First-principles data

Task: estimate the r²SCAN+rVV10 result for a (001)-oriented ZrTa2C3 surface (I4/mmm) (13.5 Å slab).
Answer: work function φ 3.74 eV

Task: estimate the HSE06 hybrid DFT result for a (010)-oriented Sr2Ir2CuSi3 surface (Amm2) (4.2 Å slab) (remark: doubtful).
Answer: work function φ 3.12 eV

Q: What does DFT (PBEsol) give for a (101)-oriented CeRuSiH surface (P4/nmm) (10.7 Å slab)?
A: The work function φ is 2.78 eV.

Q: What does r2SCAN meta-GGA give for the (001) surface of Pd2Au (C2/c) (9.2 Å film)?
A: The work function φ is 5.34 eV.

Task: estimate the HSE06 hybrid DFT result for the (010) surface of LaYPt2 (Amm2) (3.8 Å film).
Answer: work function φ 2.61 eV

Q: What does HSE06 hybrid DFT give for a (100) thin film of ordered Hf0.5Ti0.5C (~10 Å slab cut parallel to the {110} planes of the cubic parent structure)?
A: The work function φ is 3.49 eV.

Q: What does r²SCAN+SOC give for the (110) surface of Pd2AuBi (Fm-3m) (4.6 Å film)?
A: The work function φ is 4.43 eV.

Task: estimate the HSE06 hybrid DFT result for a (100) thin film of ZrCo2P2 (approximately 7 Å thick, indexed in the unit cell of the ordered structure) (remark: doubtful).
Answer: work function φ 4.36 eV

Q: What does DFT (PBEsol) give for a (100)-oriented Ca2Pt2Pd2P3 surface (I-4m2) (4.1 Å slab)?
A: The work function φ is 4.20 eV.

Task: estimate the HSE06 hybrid DFT result for a (11-20)-oriented V2CS surface (R-3m) (7.6 Å slab).
Answer: work function φ 4.27 eV

Task: estimate the DFT (PBEsol) result for a (11-20)-oriented MoNi2Si3 surface (R3m) (3.7 Å slab).
Answer: work function φ 4.70 eV

Task: estimate the DFT (PBEsol) result for a (010)-oriented ordered Rb0.5K0.5Au surface (Amm2) (9.3 Å slab) (remark: doubtful: the cells may differ in a second way, such as a distortion that only some of them made, so their differences needn't come from the stated change).
Answer: work function φ 2.31 eV

Q: What does DFT-LDA give for a (001)-oriented Sc2TaNbGe2 surface (P-4m2) (14.7 Å slab)?
A: The work function φ is 2.95 eV.

Q: What does DFT (PBEsol) give for a (110) film of WRh8 (about 11 Å thick ({100} on the underlying cubic axes), with Pd for the outermost Rh)?
A: The work function φ is 4.84 eV.

Q: What does HISS give for a (110) film of TiTa2Ru4Al (about 9 Å thick, with Ag for the outermost Al)?
A: The work function φ is 4.82 eV.

Task: estimate the HISS result for a (111)-oriented Co8N surface (Fm-3m) (12.3 Å slab) (remark: doubtful: this k-mesh is coarse for a metal).
Answer: work function φ 4.68 eV

Q: What does BEEF-vdW give for a (11-20)-oriented Ba2ZnAl surface (R3m) (8.9 Å slab)?
A: The work function φ is 2.83 eV.

Task: estimate the BEEF-vdW result for a (110)-oriented La6Co2N surface (C2/m) (14.9 Å slab).
Answer: work function φ 2.74 eV

Task: estimate the HSE06 hybrid DFT result for a (001)-oriented Hf2TiC2 surface (C2/m) (11.7 Å slab).
Answer: work function φ 2.68 eV

Task: estimate the MS-PBEl result for the (001) surface of V (Pm-3n) (6.5 Å film).
Answer: work function φ 4.21 eV
In experiments on V (bcc, Im-3m), the work function is 4.3 eV (photoelectric emission).

Q: What does r²SCAN+rVV10 give for a (10-10)-oriented TaCrN surface (P31m) (13.1 Å slab) (remark: doubtful: the run may have ended in a false, metastable or unconverged electronic or spin state)?
A: The work function φ is 3.94 eV.

Task: estimate the r2SCAN meta-GGA result for a neutral Br_Cl center in a sheet of AgBrCl (periodic cell with 36 atoms) (remark: doubtful).
Answer: work function φ 6.50 eV

Task: estimate the r2SCAN meta-GGA result for a (110)-oriented MnRuNiAl surface (F-43m) (4.1 Å slab).
Answer: work function φ 4.56 eV

Q: What does r²SCAN+SOC give for the (110) surface of Pt5Al (P4/mmm) (5.9 Å film)?
A: The work function φ is 5.35 eV.